| crystal | space group | case | functional | remark | result |
|---|---|---|---|---|---|
| KRb2VO4 | I-42m | at p = 2.5 GPa | r2SCAN | - | calculated smallest valence-to-conduction band gap at the same k-point 4.365 eV |
| ZrMoNi2Ge4 | P4mm | - | r2SCAN+rVV10 | - | net magnetic moment μ 0.1 Bohr magnetons per atom |
| MgCd3Te4 | P3m1 | -1% strain applied along the [1-100] axis | HSE06 | - | calculated bandgap 1.8 eV |
| TiPd2 | I4/mmm | -1% strain applied along the [001] axis | HSE06 | without LO-TO splitting | maximum zone-center phonon frequency (no LO-TO splitting) 219 cm⁻¹ |
| AuSnSb | P2_13 | - | HSE06 | - | calculated bandgap 0.0 eV |
| PtSSe | C2/m | +2.4% biaxial strain in the (100) plane | r2SCAN+D3(BJ) | - | distance from selenium to the furthest atom in its first coordination sphere 2.528 Å; ε⊥ (normal to the (100) plane) -2.059 % |
| PbSnS2 | R-3m | +1% isotropic strain within the (0001) plane | PBEsol | - | softest optical mode frequency at q = 0 (negative if unstable) 26.14 cm⁻¹ |
| HfTaNb | Imma | with the lattice vectors of HfTaW | HISS+SOC | - | near-Fermi-level density of states (DOS, window half-width ≈ 0.2 eV) 1.342 states/eV per atom |